When a Br atom occupying an O lattice site in zinc oxide (charge +1) is calculated with r²SCAN, the on-site force constant of Br along the softest direction is 8.0 eV/Å², the on-site force constant of Br along the intermediate principal axis is 8.3 eV/Å² and the maximum principal value of the onsite force-constant tensor Φ_ii of the bromine atom is 8.3 eV/Å².